LDA run on CdPb2SeTe2 (space group P3m1, No. 156), 3 GPa finished: bulk elastic modulus = 69 GPa
PBEsol run on InGa3Sb4 (space group P3m1, No. 156) finished: bulk elastic modulus = 48 GPa
WC run on Cu2InAlO4 (space group P-3m1), on the lattice of Cu2InGaO4 finished: bulk elastic modulus = 123 GPa
PET-OMat-S (machine-learned potential) run on Pd4LaGd (space group F-43m, No. 216) finished: bulk elastic modulus = 112 GPa
PET-MAD-S 1.6 (machine-learned potential) run on InPt6P (space group P4/mmm, No. 123) finished: bulk elastic modulus = 192 GPa
r2SCAN run on AlCo2Ti (space group P4/mmm, No. 123) finished: bulk elastic modulus = 177 GPa
LDA run on Ca6SiGeN2 (space group Fm-3m) finished: bulk elastic modulus = 68 GPa
LDA run on Al2SeS (space group P-6m2, No. 187) finished: bulk elastic modulus = 35 GPa
SevenNet-l3i5 (machine-learned potential) run on TlGaY (space group P-62m, No. 189) finished: bulk elastic modulus = 67 GPa
PET-OMat-S (machine-learned potential) run on half-Heusler LiMgBi (space group F-43m) finished: bulk elastic modulus = 30 GPa
r2SCAN run on calcium magnesium nitride (CaMg2N2) (space group P-3m1, No. 164) finished: bulk elastic modulus = 112 GPa
PBE run on niobium (Nb) (space group Im-3m, No. 229) finished: bulk elastic modulus = 170 GPa; vs experiment: bulk modulus 170.3 GPa (bcc, polycrystal, 298 K)
GFN1-xTB (tight binding) run on GaP (space group Fm-3m), on the lattice of InP finished: bulk elastic modulus = 58 GPa; vs experiment: unstrained GaP (cubic, F-43m): bulk modulus 89 GPa
PBE+D3(BJ) run on bismuth monotelluride (BiTe) (space group P6_3/mmc, No. 194), NiAs-type input structure finished: bulk elastic modulus = 49 GPa
r2SCAN run on Ti2N2O (space group Cmc2_1, No. 36) finished: bulk elastic modulus = 96 GPa
PET-MAD-S 1.6 (machine-learned potential) run on GeSi11 (space group Cm) finished: bulk elastic modulus = 86 GPa